Q: What does r²SCAN give for ordered Ga<sub>0.5</sub>Al<sub>0.5</sub>Sb in C222, No. 21?
A: The a is 3.171 Å, the b-axis length is 7.683 Å and the length of lattice vector c is 7.711 Å.

Task: estimate the r²SCAN result for Cd6ZnS4Se3 in R3m.
Answer: a 4.175 Å and length of lattice vector c 72.25 Å

Task: estimate the r²SCAN result for the point defect In<sub>Ge</sub> (site 4 of 9) in ordered Ge<sub>0.9</sub>Si<sub>0.1</sub> in Cm, No. 8 (substituted fraction x = 1/45).
Answer: a 13.29 Å, b-axis length 4.006 Å, length of lattice vector c 9.806 Å, ⟨d⟩ from the doped site to its 4 NNs 2.573 Å and volumetric strain based on volume per atom 0.934 %

Task: estimate the r²SCAN result for Ge substituting for Ga in RbGaH2 in Pnma (1 in 16).
Answer: a 7.473 Å, b-axis length 4.575 Å, length of lattice vector c 9.411 Å, ⟨d⟩ from the doped site to its 2 NNs 1.597 Å and volumetric strain based on volume per atom 1.326 %